Computed values

With r2SCAN+U, we obtain for Co2Mn4O11 (P-1) a B0 of 216 GPa.

With r²SCAN, we obtain for Sr2HfGeO6 (I4/m) a calculated E_gap of 5.25 eV.

Calculations on Ti₄GaC₃Sb (R3m) with r²SCAN yield a heat of formation of -0.79 eV atom⁻¹.

With r²SCAN, we obtain for V₅Ge₃(101̄2) (P6₃/mcm) a workfunction of 4.44 eV.

Calculations on NiCuH (P4/mmm) with r²SCAN yield a calculated density of 8.51 g/cm^3, a decomposition energy (negative if stable) of 8 meV per atom, a cohesive energy per atom of 3.63 eV atom⁻¹ and a density of states at the Fermi energy of 0.23 per eV per atom.

Calculations on Cs2NaAcH6 (Fm-3m) with r²SCAN yield a shear modulus of 10 GPa and an elastic modulus (E) of 25 GPa.

Calculations on ordered Mg₀.₇₅Zn₀.₂₅Se (P4̄3m) with r2SCAN+rVV10 yield an average volume per atom of 25.1 Å³ per atom.

Calculations on ScSbO₃ (R3m) with HSE yield a heat of formation of -2.44 eV atom⁻¹.

With r2SCAN+rVV10, we obtain for K₂TiS₃ (C2/c) a calculated E_gap of 1.43 eV.

Calculations on Zr23TiO24N16 (Pmm2) with r2SCANh yield a heat of formation of -2.91 eV atom⁻¹.

Calculations on LuBiO₄ (I4₁/amd) with r2SCAN+rVV10 yield a total magnetic moment per atom of 0.00 Bohr magnetons per atom.

With r2SCAN+rVV10, we obtain for PbSn₄O₁₀ (P4₂/mnm) a heat of formation of -1.76 eV atom⁻¹.

With r²SCAN, we obtain for SrCa(O₂)(OH)₂ (P2₁/m) a calculated density of 3.17 g/cm^3, a decomposition energy (negative if stable) of 25 meV per atom and a cohesive energy per atom of 4.51 eV atom⁻¹.

Calculations on Cr₂RhPt₂ (I4/mmm) with r²SCAN yield a heat of formation of -0.32 eV atom⁻¹.

With r2SCAN+D4, we obtain for ScTe₃ (P3̄m1) a shear modulus of 11 GPa and an elastic modulus (E) of 29 GPa.

With HSE, we obtain for SrGe₂O₅ (Cmce) a heat of formation of -2.09 eV atom⁻¹.

With HSE, we obtain for CsAsS3 (Cmce) a calculated E_gap of 2.30 eV.

Calculations on Zn₃Be₈GaTe₁₂ (P1) with r2SCANh yield a heat of formation of -0.47 eV atom⁻¹.

Calculations on FeMoN₂ (P6₃mc) with r²SCAN yield a calculated density of 7.70 g/cm^3, a decomposition energy (negative if stable) of -10 meV per atom, a cohesive energy per atom of 5.37 eV atom⁻¹ and a density of states at the Fermi energy of 0.08 per eV per atom.

Calculations on CuAl₂O₃(OH) (P2₁/c) with r2SCAN+D4 yield a calculated E_gap of 2.82 eV.

Calculations on BaSrTa2O7 (Immm) with r²SCAN yield a calculated E_gap of 2.74 eV.

Calculations on LaRuSi₂ (Cmcm) (compare: structure) with GGA-PBEsol yield a volume calculated with the PBEsol functional of 18.67 Å³ per atom and a formation energy calculated with the PBEsol functional of -0.853 eV atom⁻¹.

With r²SCAN, we obtain for spinel Na₂WO₄(1 1 0) a surface energy γ of 0.66 J m-2.

With r2SCAN+rVV10, we obtain for CdBe₃Te₄(1 0 2) (I4̄2m) a surface energy γ of 0.47 J m-2.

With HSE, we obtain for BiRuS (P2₁/c) a calculated E_gap of 1.02 eV.

Calculations on In₃N (Imm2) with LDA yield an average volume per atom of 20.1 Å³ per atom.

With r²SCAN, we obtain for LaMnSi(0 0 1) (P4/nmm) an adsorption energy of the undissociated CH₄ molecule with the r²SCAN meta-GGA of -0.11 eV.

With HSE06, as a correction to r2SCAN+rVV10, we obtain for Sc₄Cr₅Re₂O₂₈(0 1 2̄) (P1) (remark: from the mean of two faces 0.3 eV apart; the crystal distorts in a learned potential) an ionization energy I from DFT-HSE06 of 9.47 eV and an EA (HSE06, most stable surface) of 5.82 eV.

Calculations on Ba₂Ru₇O₁₈ (P1̄) with HSE yield a calculated smallest direct band-gap energy Eg,dir of 1.19 eV.

With r²SCAN, we obtain for Li₃Mg₂Be₂Al₃S₁₀ (P2₁) an average volume per atom of 19.1 Å³ per atom.

Calculations on ZnScAlO₄(101̄1) (R3m) with r²SCAN yield a surface energy γ of 1.27 J m-2.

Calculations on ScAl₃C₃(1 0 0) (Pnma) with r2SCAN+rVV10 (remark: may be polar) yield a surface energy γ of 2.16 J m-2.